Computed values

molybdenum mononitride, (11-20)-oriented film, ca. 7 Å thick, outermost molybdenum exchanged for niobium; PBE; work function 4.0 eV
ScInO3 in #155, Ge_{In} defect, on 1 of 8 sublattice sites; PBE; net spin moment of the cell 0.926 μB; largest spin moment on one atom 0.152 μB
RbMgBO3 in P63/mmc, neutral Rb vacancy, 36-atom cell; r2SCAN (remark: doubtful: the moment doesn't fit the electron count, so bands are partly filled on this k-mesh); calculated widest gap near the Fermi level 4.788 eV; calculated gap between filled and empty levels 0.000 eV
ZnCd2Se2Te in #156, (11-20) surface plane, 8.8 Å thick layer; r2SCAN; electron affinity 4.0 eV
tetragonal zirconium trialuminide, neutral V_{Al} defect (site 3 of 3), 32-atom simulation cell; PBEsol; density of states within about 0.4 eV of the Fermi level 0.295 states/eV per atom
PdSn4 in #68, (110) surface plane, 8.6 Å thick layer; PBE (remark: doubtful); density of states within about 0.2 eV of the Fermi level 0.465 states/eV per atom
FeB4 in Pnnm; rSCAN (remark: doubtful); density of states within about 0.4 eV of the Fermi level 0.268 states/eV per atom
tetragonal perovskite lead titanate, Sb_{Pb} defect, x_Sb = 12.5%; PBE; lattice constant a 3.855 Å; lattice constant c 4.709 Å; mean distance from the doped site to its 4 nearest neighbours 2.135 Å; change in volume per atom -0.424 %
strontium hexaboride in #221; r2SCAN; energy of formation -0.5 eV per atom [experimental value: formation enthalpy -50.4 kcal/mol (298 K)]
alpha-lithium gallate, (11-20) surface plane, 5.8 Å thick layer; WC; ionization potential 6.0 eV
cubic BaTiO3 in Pm-3m; PBEsol; shear modulus (Hill average) 117.9 GPa; Young's modulus (Hill average) 289.4 GPa; elastic constant C11 312.9 GPa; elastic constant C12 109.0 GPa; elastic constant C44 129.9 GPa; Poisson's ratio (Hill average) 0.227 [experimental value: Young's modulus 120 GPa (cubic, ceramic, above Tc), C11 214 GPa (cubic), C12 140 GPa (cubic), C44 108 GPa (cubic, single crystal, paraelectric phase); BaTiO3 (tetragonal, P4mm): shear modulus 67 GPa (polycrystal, 293 K, isotropic average from single-crystal data), Poisson's ratio 0.332 (polycrystal, 293 K, isotropic average from single-crystal data)]
TaMoC2 in #44, (100) surface plane, 8.8 Å thick layer; r2SCAN (remark: doubtful: it includes the strain energy of another functional's geometry); surface energy 3.0 J/m²
Ni2Cu in #139, (100) surface plane, 4.9 Å thick layer; PBEsol; density of states within about 0.2 eV of the Fermi level 1.569 states/eV per atom; spin polarisation near the Fermi level -75.56 %; largest spin moment on one atom 0.667 μB
ordered Sb2Se1.5TeS0.5 in #6; PBE+D3(BJ); bulk modulus 37 GPa
Ga3AsSb2 in #119, (100) surface plane, 6.3 Å thick layer; r2SCAN; mean distance to the nearest neighbour 2.557 Å; distance between the film's outermost nuclei 4.864 Å; shortest distance between two atoms 2.449 Å
ordered Ta0.5Nb0.5N in #44; WC (remark: doubtful); density of states within about 0.2 eV of the Fermi level 0.067 states/eV per atom
L12 AuCu3 in #221, (111) surface plane, 6.5 Å thick layer; PBE (remark: doubtful: the k-mesh, or the interpolation on it, may be too coarse); density of states within about 0.2 eV of the Fermi level 0.508 states/eV per atom
rutile tin dioxide, Ge_{Sn} defect, on 1 of 8 sublattice sites; HSE06@PBE; calculated widest gap near the Fermi level 2.700 eV; calculated gap between filled and empty levels 2.700 eV [experimental value: undoped SnO2 (P42/mnm): band gap 3.6 eV (bulk)]
ordered Ge1.5Sn0.5SiN4 in #6; PBE (remark: doubtful: the cell and its end members may not have kept one structure); energy of mixing from Ge3Si3N8 and Ge3Sn3N8 in the P-6 structure 57.74 meV/atom
La3ScIn2 in P-3m1, (10-10) surface, 19.2 Å film; PBE; surface energy 0.8 J/m²
rutile-type CaBr2 in P42/mnm, (001) surface, 11.0 Å film; PBE; ionization potential 6.4 eV
BN in P-6m2, sheet, 1 layer; PET-OMat-S (machine-learned potential) (remark: doubtful: it includes the strain energy of another functional's geometry); energy of formation -1.3 eV per atom
ordered LiCd0.5Zn0.5P in #160, (11-20) surface plane, 8.4 Å thick layer; r2SCAN; electron affinity 2.9 eV
Cd6ZnS7 in P1, neutral Cd vacancy (site 4 of 6), 28-atom cell, from the pure elements; PET-MAD-S 1.6 (machine-learned potential); defect formation energy 4.3 eV